DFT results

Formula & Space group & Theory & Remark & Result \\
\hline
Ni$_2$AuZn & No. 59 & LDA & doubtful: it includes the strain energy of another functional's geometry & formation energy from the elements -0.10 eV per atom \\
Mg$_7$Y$_3$Ru & No. 194 & PBEsol & - & mean density of states in a window of roughly ±0.4 eV centred on E$_F$ 0.651 states/eV per atom \\
Au3Ag & Cmmm & PBEsol & - & atomic volume 16.9 Å^3/atom \\
Pd$_5$O$_8$ & No. 216 & LDA & doubtful: the gap is so narrow that the bands may be inverted & electron band mass 0.98 m_e \\